| Compound | Case | Method | Remark | Total energy with respect to the rutile phase [meV per formula unit] |
|---|---|---|---|---|
| TiO2:Bi,F (α-PbO2 structure, 1 Bi_Ti and 1 F_O per cell of 16 f.u.) | lowest-energy config. found, stress σ = 0 | PBEsol | the same calculation in r2SCAN+rVV10 missed its lab check; the rutile cell can't hold a distortion that may lower it; these methods wrongly put other TiO2 phases below rutile; the α-PbO2-type cell's phonons weren't tested | -27.4 |
| TiO2 (α-PbO2 prototype, 16 f.u.) with 1 In-for-Ti and 1 V-for-Ti substitutions | lowest-energy config. found, stress σ = 0 | LDA | the same calculation in r2SCAN+rVV10 missed its lab check; these methods wrongly put other TiO2 phases below rutile; the α-PbO2-type cell's phonons weren't tested | -40.5 |
| TiO2 (α-PbO2 prototype, 16 f.u.) with 1 Y-for-Ti and 1 P-for-Ti substitutions | lowest-energy config. found, stress σ = 0 | r²SCAN+rVV10 | this method missed its lab check; the rutile cell can't hold a distortion that may lower it; the α-PbO2-type cell is partly reconstructed; these methods wrongly put other TiO2 phases below rutile; the α-PbO2-type cell's phonons weren't tested | -54.2 |
| anatase TiO2 co-doped with 2 La and 1 W on Ti sites per 16 formula units | lowest-energy config. found, stress σ = 0 | r²SCAN+rVV10 | this method missed its lab check; the rutile cell is partly reconstructed; the rutile cell can't hold a distortion that may lower it; these methods wrongly put other TiO2 phases below rutile | -8.8 |
| anatase TiO2:Sb,N (1 Sb replacing Ti, 1 N replacing O, 16-formula-unit cell) | lowest-energy config. found, stress σ = 0 | LDA | the same calculation in r2SCAN+rVV10 missed its lab check; these methods wrongly put other TiO2 phases below rutile | -18.3 |
| anatase TiO2 supercell of 16 formula units with 1 Ti replaced by Bi and 1 H added interstitially | lowest-energy config. found, stress σ = 0 | LDA | the same calculation in r2SCAN+rVV10 missed its lab check; the rutile cell can't hold a distortion that may lower it; these methods wrongly put other TiO2 phases below rutile | -8.2 |